Calculated properties

crystal; space group; theory; remark; magnetization M [μ_B/atom]
CoSbS; P21/c; r2SCAN+rVV10; -; 0.00
Ca2Pd3Ge; R-3m; r²SCAN; -; 0.00
Ra3Pd8; C2/m; BEEF-vdW; -; 0.00
rucklidgeite (PbBi2Te4); -; vdW-DF3-opt2; -; 0.00
Ca2RuH6; Fm-3m; r2SCAN+rVV10; -; 0.00
Li3AlSe3; Pm; r²SCAN; -; 0.00
Th2TlC2Te2; C2/m; r²SCAN; -; 0.00
LiSiON; Pca21; r²SCAN; -; 0.00
alpha-zirconium nitride bromide; -; rev-vdW-DF2; -; 0.00
SmPt2Si2; P4/nmm; r²SCAN; 4f moments left out; 0.00
Ir3Si; I4/mcm; r²SCAN; -; 0.00
BaCaSi2; Pmmn; GGA-PBE; -; 0.00
Rh4As2P3Te3; R3; r²SCAN; -; 0.00
ScNi3Ru3P4; Pm; GGA-PBEsol; -; 0.00
DyScNi4; F-43m; r²SCAN; 4f moments left out; 0.00
4Hc-tantalum diselenide; P6_3mc; optB86b-vdW; -; 0.00